DFT results

Task: estimate the DFT (r2SCAN) result for Pd7CuAs2 (I4/mmm).
Answer: reflectance (450 nm) 54 %, reflectance (550 nm) 51 %, reflectance (633 nm) 56 % and reflectance (650 nm) 56 %

Task: estimate the r2SCAN+U+rVV10 shifted to the HSE06 gap result for Rb3Na3MnBr8 (R-3m).
Answer: refractive index at long wavelengths 1.67, electronic permittivity 2.78, refractive index at 589 nm 1.69, birefringence at long wavelengths 0.010, birefringence at 589 nm 0.011 and Abbe number 35

Task: estimate the DFT (r2SCAN) result for YFe2C2 (I4/mmm) (remark: metallic, and in good metals electrons carry most of the heat).
Answer: bulk over shear modulus 1.89, longitudinal sound speed 6.74 km/s, transverse sound speed 3.76 km/s, mean sound speed 4.18 km/s, Debye temperature 556 K and minimum lattice thermal conductivity 1.6 W/(m K)

Q: What does DFT (r2SCAN) give for Y2MgAu3Al4 (P-4m2)?
A: The states at Fermi level with spin-orbit coupling is 0.41 per eV per atom.